{"formula": "NaFe2IO6", "sg": "R3", "xc": "HSE06 hybrid DFT", "computed band gap [eV]": 3.33}